{"formula": "Sc3As2Se", "sg": "P-3m1", "xc": "HSE06 hybrid DFT", "calculated band gap [eV]": 0.00}